## Pb5Ge3O11 (P3)
r2SCAN meta-GGA results
cohesive energy per atom: 4.53 eV/atom

## spinel CdCr2Se4 (Fd-3m)
r2SCAN meta-GGA results
cohesive energy per atom: 3.43 eV/atom

## Na2SiO3 (Cmc21)
r2SCAN meta-GGA results
cohesive energy per atom: 5.11 eV/atom

## spinel CdSc2S4
r2SCAN meta-GGA results
cohesive energy per atom: 4.81 eV/atom

## KOH (potassium hydroxide) (P21/c)
r2SCAN meta-GGA results
cohesive energy per atom: 3.44 eV/atom
experiment: KOH (P21/m): cohesive energy 980.82 kJ/mol (enthalpy of atomisation at 298 K)

## Ba2EuSbO6 (Fm-3m)
r²SCAN+rVV10 results
cohesive energy per atom: 5.50 eV/atom

## intermetallic LaV2Al20 (Fd-3m)
r2SCAN meta-GGA results
cohesive energy per atom: 3.92 eV/atom

## siderite (iron carbonate) (R-3c), structure from r2SCAN with a Hubbard U correction
RPA results
cohesive energy per atom: 5.24 eV/atom

## EuSe2 (europium diselenide) (I4/mcm)
r2SCAN meta-GGA results
cohesive energy per atom: 3.97 eV/atom

## antifluorite sodium selenide
r2SCAN meta-GGA results
cohesive energy per atom: 2.84 eV/atom
experiment: cohesive energy 2.72 eV per atom (heats of formation)

## rhombohedral antimony telluride (R-3m), at the r2SCAN+rVV10 geometry
AFQMC results
cohesive energy per atom: 2.71 eV/atom
experiment: cohesive energy 2.53 eV per atom (heats of formation)

## CoSn-type RhPb
r2SCAN meta-GGA results
cohesive energy per atom: 4.25 eV/atom